hexagonal ZnS (zinc(II) sulfide) (No. 186), +1% uniaxial strain along [1-100]
functional: r2SCAN+D3(BJ)-ATM
energy relative to the unstrained structure: 0.599 meV/atom
σ_uniaxial (tensile > 0): 1.014 GPa

TaNbW2Mo8 (P-1), +2.4% biaxial strain in the (100) plane
functional: MACE-MPA-0 (machine-learned potential)
energy relative to the unstrained structure: 24.40 meV/atom
mean in-plane normal stress in the tension-positive convention: 9.616 GPa

SnGeSSe (R3m), +4.5% biaxial strain in the (0001) plane, other dimensions held
functional: MS0
energy relative to the unstrained structure: 29.36 meV/atom
mean in-plane normal stress in the tension-positive convention: 4.409 GPa

rhombohedral PtNi (No. 166), +2.25% biaxial strain in the (10-10) plane
functional: EAM (force field)
energy relative to the unstrained structure: 10.01 meV/atom
mean in-plane normal stress in the tension-positive convention: 5.529 GPa